First-principles data

r²SCAN+rVV10 gives As2Ba2Cd (Cmc21, orthorhombic) a bulk modulus of 40 GPa.
r2SCAN meta-GGA gives Ag2AuGaY4 (R-3m, rhombohedral) an average imaginary part of the interband relative permittivity (800–2500 nm) of 25.
r²SCAN+rVV10 gives AuBiK2 (Cmcm, orthorhombic) an energy separation between the two highest valence bands of 0.45 eV.
r²SCAN+U predicts that F6FeLiSr (P21/c, monoclinic) has a C44 of 32.9 GPa, a C55 of 39.6 GPa, a C66 of 30.8 GPa, a C15 of 13.8 GPa, a C25 of -11.9 GPa and a C35 of 0.4 GPa.
r2SCAN meta-GGA gives Ag3Au3Mg10 (P-62m, hexagonal) a mean atoms-in-molecules (AIM) basin volume for Mg of 7.3 Å3, a mean atoms-in-molecules (AIM) basin volume for Ag of 37.7 Å3 and a mean atoms-in-molecules (AIM) basin volume for Au of 41.2 Å3.
HSE06 hybrid DFT gives LiNiO8Tc2 (P-3m1, trigonal) a computed energy gap for one spin direction of 3.89 eV.
r²SCAN+rVV10 predicts that CaCl2H6N2 (Imma, orthorhombic) has a B/G of 2.41, a longitudinal wave speed cL of 4.29 km/s, a transverse acoustic velocity of 2.22 km/s, a Debye sound velocity vD of 2.49 km/s, a ΘD of 315 K and a glass limit of κ_lat of 0.88 W/m·K.
r2SCAN meta-GGA predicts that PdPt12Zn3 (P4/mmm) has a Pd 4d orbital occupancy per atom of 9.2, an EF-referenced center of mass of the occupied Pd 4d partial DOS of -2.87 eV, a Pt 5d orbital occupancy per atom of 9.0, an EF-referenced center of mass of the occupied Pt 5d partial DOS of -3.36 eV, a Zn 3d orbital occupancy per atom of 10 and an EF-referenced center of mass of the occupied Zn 3d partial DOS of -7.19 eV.